compound; symmetry; system; functional; calculated band gap E_g [eV]; experiment
wurtzite cadmium selenide; -; -; HSE06; 1.57; band gap = 1.74 eV (α, 298 K)
InScZr(10-10); P6₃/mmc, No. 194; slab thickness = 8.6 Å; HSEsol+SOC; 0.00; -